{"compound": "Al4 Ba1 O8 Sr1", "space_group": "P1", "method": "GAM", "remark": "doubtful: the cell and its end members may not have kept one structure", "SrAl₂O₄–BaAl₂O₄ mixing energy (C2 endmembers as reference) [meV atom⁻¹]": 4.113}